Computed values

HSE06@PBE run on Li4Cl3Br [Cmmm], -3% uniaxial deformation along [100] finished: calculated E_gap = 6.74 eV
PBEsol run on Tc2Al [I4/mmm], -0.75% uniaxial deformation along [001] finished: lattice parameter along the a axis = 2.959 angstrom, c = 9.398 angstrom, mass density = 8.989 g/cc, mean NN distance = 2.598 angstrom, shortest Tc–neighbor distance in the first coordination shell = 2.582 angstrom, first-shell Tc bond distance (max.) = 3.187 angstrom; vs experiment: unstrained Tc2Al (I4/mmm): density = 8.895 g/cm³ (X-ray); unstrained Tc2Al (MoSi2 type, I4/mmm): a = 2.98, c = 9.5 Å
MACE-MPA-0 (machine-learned potential) run on Ga3AlO6 [R3] finished: GH = 100.4 GPa, Hill Young's modulus EH = 259.9 GPa, elastic modulus C11 = 381.4 GPa, elastic modulus C12 = 166.1 GPa, elastic modulus C13 = 119.6 GPa, elastic modulus C33 = 334.9 GPa
optB88-vdW run on VTaSe4 [Cmmm], +1.5% uniaxial deformation along [001] finished: magnetic moment = 0.29 μB/atom
GLLB-SC run on Ga3AlN4 [P3m1] finished: electron effective mass m* = 0.22 m_0
PBEsol run on KInP2S7 [C2] finished: first-shell K bond distance (max.) = 3.524 angstrom
RPBE run on CrTiMoN3 [P3m1] (remark: doubtful: it includes the strain energy of another functional's geometry) finished: heat of formation = -0.61 eV atom⁻¹
PBEsol run on HfMoO5 [Pmn2_1], pressurized to 2 GPa finished: electron effective mass m* = 1.00 m_0